With r²SCAN on HSE06 geometries, we obtain for Si on C's site next to a vacancy of C in 4H-SiC (P63mc) (4H polytype, charge -1, spin 1/2, on the quasi-cubic site of C and the quasi-cubic site of C, about C1 symmetry, nucleus: Si with 3 C at 1.90 to 1.97 Å, with the most spin) (remark: the isotropic part lacks core polarization) an isotropic ²⁹Si hyperfine parameter A_iso of -405 MHz and an anisotropic ²⁹Si hyperfine constant b (A∥ = a + 2b) of -30.3 MHz. Calculations on an O atom (bonded to 3 Ga at 1.81 to 2.08 Å) in amorphous Ga2O3 (defect-free, quenched sample 2) with LAK on r²SCAN geometries (remark: such values missed their lab check; a learned potential made the glass) yield a C_Q(¹⁷O) of 4.82 MHz. Calculations on the (212) twin boundary in rutile TiO2 with r²SCAN (remark: not checked against measurements; may depend on the cell's size) yield a work of decohesion to relaxed, pristine free surfaces of 2.13 J/m2. Calculations on the gas-phase dissociative ionization e⁻ + AlF(NH2)2 → Al(NH2)2 + F⁺ + 2 e⁻ with B2GP-PLYP-D3(BJ)//ωB97X-D3(BJ) (remark: not checked against measurements) yield a thermochemical threshold Eth(0 K) of 24.21 eV.